## monoclinic InGaZnO₄ [#10], vacancy-Mg pair (VIn–MgZn), cation-ordered structure, In site coordinated by 6 O, average distance 2.19 Å, total magnetic moment 1 μB for q = -2 and 0 μB for q = -3
DD-r2SCAN + one-dimensional multiphonon theory with HSE06 coupling results
remark: the same atoms are lower as another defect; the pair isn't bound at some charges; from an extrapolated curve; other routes probably dominate; such values missed their lab check badly, and real capture can be far faster
σ_p(T = 300 K) for direct multiphonon capture of a hole at a defect of charge -3: 1.1e-16 cm²

## InP, substitutional Ni on the In site (NiIn), spin-polarized, total moment 3 μB at charge state 0 and 2 μB at charge state -1
r2SCAN + one-dimensional multiphonon theory with HSE06 coupling results
remark: from an extrapolated curve; other routes probably dominate; such values missed their lab check badly, and real capture can be far faster
electron-capture cross section of the 0 charge state at 300 K, direct multiphonon process: 4.3e-21 cm²

## bixbyite In₂O₃, substitutional Re on the In site (ReIn), at the In site with 6 O neighbors (average distance 2.18 Å), spin moment 2 μB in the +2 charge state and 3 μB in the +1 charge state, with the +2 charge state in a metastable structure
HSE06 + one-dimensional multiphonon theory results
remark: the host also self-traps holes; from an extrapolated curve; the repulsion is overstated; depends on where the coupling is taken; such values missed their lab check badly, and real capture can be far faster
σ_p(T = 300 K) for direct multiphonon capture of a hole at a defect of charge +1: 3e-23 cm²
σ_p(T = 450 K) for direct multiphonon capture of a hole at a defect of charge +1: 4.9e-22 cm²
hole trapping coefficient at 300 K via direct multiphonon emission, trap charge state +1 prior to capture: 1.5e-16 cm³/s
activation energy of the hole capture cross section near 300 K for charge state +1: 0.18 eV

## GaN, H-O pair (Hᵢ–O(N)), total magnetization (μB): 1 for q = +1, 0 for q = 0, metastable minimum for q = +1
DD-r2SCAN + one-dimensional multiphonon theory with HSE06 coupling results
remark: one charge is never the lowest (negative U); the pair isn't bound at some charges; from an extrapolated curve; such values missed their lab check badly, and real capture can be far faster
σ_p(T = 300 K) for direct multiphonon capture of a hole at a defect of charge 0: 1.7e-15 cm²

## 4H-SiC [#186], substitutional vanadium on the Si site complexed with substitutional Sc on the Si site, Si_k–Si_k site pair, M(q = -1) = 1 μ_B, M(q = -2) = 2 μ_B
DD-r2SCAN + one-dimensional multiphonon theory with HSE06 coupling results
remark: the pair isn't bound at some charges; such values missed their lab check badly, and real capture can be far faster
electron-capture cross section of the -1 charge state at 300 K, direct multiphonon process: 3e-18 cm²

## anatase TiO₂, Ti vacancy defect (VTi), total magnetization (μB): 2 for q = 0, 1 for q = -1, metastable minimum for q = 0
HSE06 + one-dimensional multiphonon theory results
remark: one charge is never the lowest (negative U); one vibration describes it poorly; other routes probably dominate; such values missed their lab check badly, and real capture can be far faster
electron-capture cross section of the 0 charge state at 300 K, direct multiphonon process: 3.5e-20 cm²
electron-capture cross section of the 0 charge state at 150 K, direct multiphonon process: 2.1e-20 cm²
electron-capture cross section of the 0 charge state at 450 K, direct multiphonon process: 4.7e-20 cm²
nonradiative electron capture coefficient at 300 K, direct multiphonon emission, for a center initially in charge state 0: 4.4e-13 cm³/s
E_σ for electron capture near 300 K, initial charge state q = 0: 0.02 eV

## HfZrO₄ [#7], substitutional Sb on the Hf site (SbHf), spin-polarized, total moment 0 μB at charge state +1 and 1 μB at charge state 0
DD-r2SCAN + one-dimensional multiphonon theory with HSE06 coupling results
remark: one charge is never the lowest (negative U); from an extrapolated curve; other routes probably dominate; such values missed their lab check badly, and real capture can be far faster
electron-capture cross section of the +1 charge state at 300 K, direct multiphonon process: 4.3e-15 cm²

## m-ZrO₂, substitutional C on the O site (CO), at the O site with 3 Zr neighbors (average distance 2.09 Å), spin moment 2 μB in the +2 charge state and 1 μB in the +1 charge state, with the +1 charge state in a metastable structure
HISS + one-dimensional multiphonon theory with HSE06 coupling results
remark: one charge is never the lowest (negative U); the spin is unsure; from an extrapolated curve; other routes probably dominate; such values missed their lab check badly, and real capture can be far faster
electron-capture cross section of the +2 charge state at 300 K, direct multiphonon process: 1.4e-18 cm²